formula & symmetry & functional & density [g/cm³] & energy above competing phases [meV/atom] & cohesive energy [eV/atom] & states at Fermi level [per eV per atom] \\
\hline
PbZr$_{2}$O$_{2}$ & I4/mmm & r2SCAN & 8.59 & 106 & 6.24 & 0.48 \\